DFT results

linear response in PBEsol gives orthorhombic GaNbTi2 [Cmcm] an electron-phonon coupling λ of 0.46. linear response in PBEsol predicts that tetragonal HfMg2Tl [P4/mmm] has an electron-phonon coupling λ of 0.22. linear response in PBEsol gives tetragonal HfSnTh [P4/nmm] an electron-phonon coupling λ of 0.31. linear response in PBEsol predicts that Ti3Ta2Sb [P4/mmm] has an electron-phonon coupling λ of 0.71.